First-principles data

Formula  Symmetry  System  Theory  VBM depth below vacuum [eV]  experiment
AgCl  P63mc  (10-10) surface, 7.3 Å film  HSE06@PBE  7.23  AgCl (Fm-3m): ionisation energy = 6 eV (photoemission threshold)
(11-20) CdSiCTe surface  P3m1  7.7 Å slab  PBEsol  4.70  -
Ga5AlN6  P31m  (10-10) surface, 14.3 Å film  HSE06@PBE  6.75  -
MoSeS  C2/m  two-dimensional (2D) nanosheet, 2 monolayers  HSE06@PBE  5.42  -